First-principles data

- SnGeSi4 in P3m1: GGA-PBE (remark: doubtful: the gap is so narrow that the bands may be inverted) hole mass (harmonic mean over directions) 0.149 m_e
- GeBr<sub>4</sub> in P-43m, no. 215, +4.5% biaxial strain in the (001) plane, other dimensions held: LAK (remark: doubtful) hole mass (harmonic mean over directions) 2.514 m_e